Simulation summary

PET-OMat-S (machine-learned potential) predicts that Vac_Ag[0] (site 3 of 6) in Ag10SbPS8 (space group Cm) (40-atom supercell, elemental reference states) has a defect formation energy of 0.1 eV.
r2SCAN+D3(BJ) gives Li_i[0] in ordered W0.5Mo0.5S0.25Se1.75 (space group Cm) (24-atom supercell, elemental reference states) (remark: doubtful: it includes the strain energy of another functional's geometry) a defect formation energy of -0.4 eV.
vdW-DF predicts that Vac_S[0] in ordered HfS0.5Se0.5Te (space group P3m1) (24-atom supercell, elemental reference states) (remark: doubtful: it includes the strain energy of another functional's geometry) has a defect formation energy of 4.7 eV.
RPBE predicts that B_i[0] in ordered Mg1.5Zn0.5In (space group P-62m) (36-atom supercell, elemental reference states) (remark: doubtful: it includes the strain energy of another functional's geometry) has a defect formation energy of 1.8 eV.
MACE-MPA-0 (machine-learned potential) gives Mg_Zn[0] in ordered Mg0.5Cd0.25Zn0.25S (space group R3m) (32-atom supercell, elemental reference states) a defect formation energy of -1.3 eV.
PET-OMat-S (machine-learned potential) predicts that a neutral Si vacancy (next to 3 Mo, 5 Si and 2 W) in VWMo2Si8 (space group I-4m2) (24-atom cell, from the pure elements) has a defect formation energy of 2.7 eV.
PBE+D3(BJ) gives Vac_Al[0] in ordered Ga0.5Al0.5P (space group I-42d) (32-atom supercell, elemental reference states) (remark: doubtful: it includes the strain energy of another functional's geometry) a defect formation energy of 4.8 eV.
DFT (PBE) gives Vac_Ti[0] in TiSi (titanium monosilicide) (space group Cmmm) (Ti-rich environment, 32 atoms per supercell) a defect formation energy of 1.6 eV.
DFT (PBE) gives Ga_As[0] (next to 3 Ga and 1 In) in InGa2As3 (indium gallium arsenide) (space group P3m1) (24-atom supercell, elemental reference states) (remark: doubtful) a defect formation energy of 1.6 eV.
DFT (PBE) predicts that Vac_Hf[0] in HfOS (hafnium oxysulfide) (space group P213) (24-atom supercell, elemental reference states) (remark: doubtful: it includes the strain energy of another functional's geometry) has a defect formation energy of 11.5 eV.
DFT (PBEsol) gives Vac_Te[0] (next to 1 Cd and 3 Hg) in CdHg2Te3 (cadmium mercury telluride) (space group P3m1) (24-atom supercell, elemental reference states) a defect formation energy of 1.4 eV.
PET-OMAD-S (machine-learned potential) predicts that Vac_Zr[0] in ordered Hf0.25Zr0.25Ti0.5N (space group C2/m) (32-atom supercell, elemental reference states) has a defect formation energy of 2.8 eV.
DFT (PBEsol) predicts that a neutral Si vacancy (next to 4 Sn) in Sn2GeSi5 (space group R3m) (32-atom cell, from the pure elements) has a defect formation energy of 1.0 eV.
DFT (PBE) gives Ge_Si[0] (site 2 of 3) in ordered Ge0.7Si0.3 (space group Cm) (Si-rich environment, 30 atoms per supercell) (remark: doubtful: it includes the strain energy of another functional's geometry) a defect formation energy of 0.0 eV.
DFT (PBEsol) predicts that Va_Mn[0] in V2MnFe intermetallic (space group P4/mmm) (32-atom supercell, elemental reference states) has a defect formation energy of 2.1 eV.
DFT (PBE) gives Vac_Pd[0] in IrPdGe (iridium palladium germanide) (space group P4/nmm) (24-atom supercell, elemental reference states) a defect formation energy of 1.0 eV.